Computed values

We ran r2SCAN on ordered Mg1.5Zn0.5SiO4 (Cm, No. 8) (+3% uniaxial deformation along [001], cell otherwise fixed) and found that its energy relative to the unstrained cell is 8.433 meV/atom and its uniaxial stress, positive in tension is 9.897 GPa.
When o-HfO2 (Pca2_1, No. 29) (+1% uniaxial deformation along [100], cell otherwise fixed) is calculated with r2SCAN, the energy relative to the unstrained cell is 1.304 meV/atom and the uniaxial stress, positive in tension is 3.663 GPa.
When Al2PAsO8 (Cmmm) (+2.4% shear strain between [001] and [100]) is calculated with LDA, the energy relative to the unstrained cell is 3.622 meV/atom and the shear stress is 5.767 GPa.
We ran MACE-MPA-0 (machine-learned potential) on ordered SnSe0.5S1.5 (R-3m, No. 166) ((0001) plane strained biaxially by -1.2%) and found that its energy relative to the unstrained cell is 1.976 meV/atom and its mean in-plane stress, positive in tension is -1.084 GPa.
When Mg3CdTeS3 (R3m) (+1% uniaxial strain along [11-20], other dimensions held) is calculated with r2SCAN, the energy relative to the unstrained cell is 0.657 meV/atom and the uniaxial stress, positive in tension is 0.810 GPa.
We ran WC on α-BeO ((10-10)-plane biaxial strain: +2%, cell clamped out of plane) and found that its energy relative to the unstrained cell is 8.263 meV/atom and its mean in-plane stress, positive in tension is 9.998 GPa.
We ran PET-MAD-S 1.6 (machine-learned potential) on Bi3 O4 Se2 Y1 (Amm2, No. 38) ((001) plane strained biaxially by +1%) and found that its energy relative to the unstrained cell is 2.354 meV/atom and its mean in-plane stress, positive in tension is 2.020 GPa.
We ran r2SCAN on Pt2 W1 (Immm, No. 71) (-2.25% [100] uniaxial strain) (remark: doubtful) and found that its energy relative to the unstrained cell is 10.33 meV/atom.
We ran MACE-MPA-0 (machine-learned potential) on Mg1 O6 V2 (C2/m, No. 12) (-3.6% uniaxial deformation along [100], cell otherwise fixed) (remark: doubtful: a label or description may not fit the structure that was computed) and found that its energy relative to the unstrained cell is 3.564 meV/atom and its uniaxial stress, positive in tension is -1.950 GPa.
When ordered Sc0.5In0.25Al0.25N (Cmmm, No. 65) ((100)-plane biaxial strain: -3%, cell clamped out of plane) is calculated with SevenNet-0 (machine-learned potential), the energy relative to the unstrained cell is 34.43 meV/atom and the mean in-plane stress, positive in tension is -17.94 GPa.
We ran GFN1-xTB (tight binding) on ordered Ga0.8Al0.2P0.8As0.2 (Imm2, No. 44) ((010) plane strained biaxially by -1.6%) and found that its energy relative to the unstrained cell is 4.969 meV/atom and its mean in-plane stress, positive in tension is -2.249 GPa.
We ran PET-OMat-S (machine-learned potential) on ordered In0.5Al0.5P (I-42d, No. 122) ((001) plane strained biaxially by -3%) and found that its energy relative to the unstrained cell is 14.60 meV/atom and its mean in-plane stress, positive in tension is -3.458 GPa.
We ran PBEsol on zincite (ZnO) ((10-10) plane strained biaxially by -0.75%) and found that its energy relative to the unstrained cell is 0.757 meV/atom and its mean in-plane stress, positive in tension is -1.366 GPa.
We ran LDA on ordered Al0.25In0.75P0.75Sb0.25 (Pm, No. 6) (+1.2% [100] uniaxial strain) and found that its energy relative to the unstrained cell is 0.684 meV/atom and its uniaxial stress, positive in tension is 0.728 GPa.
When orthorhombic perovskite BiInO3 (Pna2_1, No. 33) ((010) plane strained biaxially by +1%) is calculated with r2SCAN, the energy relative to the unstrained cell is 1.513 meV/atom and the mean in-plane stress, positive in tension is 1.710 GPa.
We ran PBEsol on C2 Si1 Ti1 (P6_3mc, No. 186) ((10-10) plane strained biaxially by -4.5%) and found that its energy relative to the unstrained cell is 49.64 meV/atom and its mean in-plane stress, positive in tension is -15.42 GPa.
When Ba1 Ni1 O3 (P6_3mc, No. 186) ((0001) plane strained biaxially by -1%) is calculated with PBEsol, the energy relative to the unstrained cell is 1.815 meV/atom and the mean in-plane stress, positive in tension is -2.290 GPa.
We ran r2SCAN on ordered K0.25Rb0.75AgSe (I4mm, No. 107) (+1.8% shear deformation between [001] and [110]) and found that its energy relative to the unstrained cell is 0.274 meV/atom and its shear stress is 0.175 GPa.
We ran r2SCAN+D3(BJ)-ATM on Mo1 O4 Zn1 (P2/c, No. 13) (+3% uniaxial deformation along [001], cell otherwise fixed) and found that its energy relative to the unstrained cell is 8.278 meV/atom and its uniaxial stress, positive in tension is 7.978 GPa.
We ran PBEsol on ordered In0.5Ga0.25Al0.25Sb0.75As0.25 (P1, No. 1) ((001) plane strained biaxially by +1%) and found that its energy relative to the unstrained cell is 1.277 meV/atom and its mean in-plane stress, positive in tension is 0.657 GPa.
We ran GFN1-xTB (tight binding) on GeSi5C2 (Pmm2) (+3.6% uniaxial strain along [100], other dimensions held) and found that its energy relative to the unstrained cell is 14.84 meV/atom and its uniaxial stress, positive in tension is 7.862 GPa.
We ran CHGNet 0.3.0 (machine-learned potential) on Mo4 W5 (P-3m1, No. 164) (+4.5% shear deformation between [1-100] and [0001]) and found that its energy relative to the unstrained cell is 4.995 meV/atom and its shear stress is 2.197 GPa.
We ran PBEsol on AgAlS2 (R-3m) (-1.2% uniaxial strain along [1-100]) and found that its energy relative to the unstrained cell is 0.803 meV/atom and its uniaxial stress, positive in tension is -1.070 GPa.
When Mg3 S1 Te2 (P-3m1, No. 164) ((10-10) plane strained biaxially by +1%) is calculated with PET-OMAD-S+D3(BJ) (machine-learned potential), the energy relative to the unstrained cell is 1.487 meV/atom and the mean in-plane stress, positive in tension is 1.105 GPa.